Calculations on orthorhombic LaGaSe2 (Cmcm, No. 63) with HSE06 yield a computed energy band gap of 0.00 eV.
Calculations on tetragonal CuCd2GaTe4 (I-42m, No. 121) with r2SCAN yield a computed energy band gap of 0.77 eV.
Calculations on pyrochlore Lu2Mn2O7 with r2SCAN yield a computed energy band gap of 1.87 eV.
With HSE06, we obtain for cubic NaAg3TiTe4 (P-43m, No. 215) a computed energy band gap of 1.85 eV.